Formula, Symmetry, Functional, Result
Sr2H2Po, I4/mmm, r2SCAN, n(H 1s) per atom summed over filled states 1.6; H 1s-band center vs. VBM (occupied states) -2.78 eV; n(Po 6p) per atom summed over filled states 5.4; Po 6p-band center vs. VBM (occupied states) -1.47 eV
HfGe(BO3)2, "R-3, No. 148", r2SCAN + spin-orbit coupling, VB spin splitting 0.00 meV; α (VB spin splitting) 0.00 eV Å; CB spin splitting 0.00 meV; spin-splitting parameter α of the conduction band 0.00 eV Å